Computed values

Sn₂Ge₂Si₃ (space group R3m), +1.6% equibiaxial strain in (0001); BEEF-vdW; volume per atom: 27 A^3/atom
InSH (space group Pm), +1% uniaxial strain parallel to [001]; rev-vdW-DF2; volume per atom: 23 A^3/atom
NiPtFe₃Mn (space group Pmm2), at 5 GPa; PET-OMat-S (machine-learned potential); volume per atom: 11 A^3/atom
MgC₂ (space group P4₂/mnm), +1.6% equibiaxial strain in (001); DFT-PBEsol; volume per atom: 13 A^3/atom